PBEsol run on MgScSe2I (space group P2/m, #10) finished: lowest optical phonon at the zone centre (negative if imaginary) = -103.3 cm⁻¹
PBEsol run on Cs2SeBr6 (space group Fm-3m, #225), (001) in-plane biaxial strain of -1% finished: lowest optical phonon at the zone centre (negative if imaginary) = 36.49 cm⁻¹, mean electronic relative permittivity = 4.583, long-wavelength refractive index (mean over directions) = 2.141, birefringence (extraordinary less ordinary index) = -0.008